Calculated properties

As3Cd3S2Sc3Se in Cm, no. 8
functional: SevenNet-l3i5 (machine-learned potential)
aggregate shear-wave velocity V_S: 1.536 km s⁻¹
θ_D^el: 169.8 K